AM05 run on CdLaYAl (space group F-43m) finished: formation energy = -0.34 eV per atom
PBEsol run on TaSi3Ge4 (space group Pm) finished: formation energy = 0.39 eV per atom